r2SCAN with HSE06 band edges gives a titanium interstitial in indium gallium zinc oxide in R3m, No. 160 (with the pure elements as reservoirs) (remark: a lower state may be missing; an unsure finite-size correction; the guest may have taken a host atom's site; not checked against measurements) a formation energy with Fermi level in mid gap of -4.96 eV and a most stable charge with Fermi level in mid gap of 4 e.
PBEsol (partly with r2SCAN force constants) + T-matrix and Boltzmann transport predicts that a carbon interstitial in zinc-blende boron arsenide (charge +1, 1 unpaired electron, no free-carrier scattering, 1e20 defects/cm³) (remark: the same calculation in r2SCAN missed its lab check on dopants that give free carriers; leaves out scattering by the defect's spin or reorientation; from a small supercell, whose images affect the defect strongly) has a mean phonon-defect scattering rate from the force-constant change alone (1.5 THz) of 1.0 ns⁻¹, a mean phonon-defect scattering rate from the force-constant change alone (2 THz) of 4.3 ns⁻¹, a mean phonon-defect scattering rate from the force-constant change alone (3 THz) of 57 ns⁻¹, a mean phonon-defect scattering rate from the force-constant change alone (4 THz) of 92 ns⁻¹, a mean phonon-defect scattering rate from the force-constant change alone (6 THz) of 39 ns⁻¹ and a mean phonon-defect scattering rate from the force-constant change alone (8 THz) of 31 ns⁻¹.
r2SCAN+rVV10 predicts that AlBr3 adsorbed on bare Cu(111) (coverage 1.14 per nm², intact) (remark: this method missed its lab check; counts from the monomer, though the vapour can be largely dimers) has an adsorption energy (negative if bound) of -2.00 eV.
rev-vdW-DF2 predicts that bond scission in CH3C* to give CH3* and C* on a β-Mo2N(001) slab terminated by Mo and N atoms (remark: not checked against measurements) has a reaction energy (each species adsorbed separately) of -0.18 eV.